* Pt4BiSb3As4 in No. 146: DFT (PBEsol) density of states within about 0.4 eV of the Fermi level 0.160 states/eV per atom, energy of mixing from PtSbAs and PtBiAs in the P213 structure 5.776 meV/atom